NiAs-type aluminium phosphide (space group P63/mmc), Ag(Al) defect, 1-in-24 replacement / r2SCAN+SOC / density of states within about 0.4 eV of the Fermi level 0.203 states/eV per atom
CaY2Te3 (11-20) (space group P-3m1), 4.4-Å-thick slab / DFT (PBEsol) / ionization energy 3.02 eV
Hf3RhCu2, (110) slab, ~9 Å slab cut parallel to {110} of the cubic parent structure, with Ag occupying the outermost Cu sites / HSE06 hybrid DFT / calculated band gap 0.00 eV
NbIr (space group P4/mmm), Y substituting for Ir, 1 in 16 / r2SCAN meta-GGA (remark: doubtful) / substitution energy 2.42 eV
PdGeS (space group Pca21) / r2SCAN meta-GGA / calculated band gap 0.27 eV
copper germanium selenide (space group P31m), neutral v(Ge) defect, vs. pure elements, 36 atoms/cell / PET-OMAD-S (machine-learned potential) / defect formation energy 0.40 eV
Hf2AlGe4 (space group P-4m2), Mn(Hf) defect, 1-in-8 replacement / PBEsol+DMFT / largest lasting moment of a d shell in the paramagnet 2.762 μB / largest instantaneous moment of a d shell 3.147 μB
K3OBr (space group P4/mbm) / CAM-B3LYP / calculated widest gap near the Fermi level 5.062 eV / calculated gap between filled and empty levels 5.062 eV
PdTl2Br4Cl2 (space group I4/mmm) / DFT (PBEsol) (remark: doubtful: the gap is so narrow that the bands may be inverted) / mean electron mass 0.37 m_e
ZrTiVN4 (space group Cmc21) / DFT (PBEsol) / density of states within about 0.4 eV of the Fermi level 0.315 states/eV per atom
HfZr2N (space group R-3m) / HSE06 hybrid DFT / density of states within about 0.4 eV of the Fermi level 0.687 states/eV per atom
ScSH (space group P-6m2), (11-20) surface, 6.9 Å film / r2SCAN meta-GGA / ionization energy 5.53 eV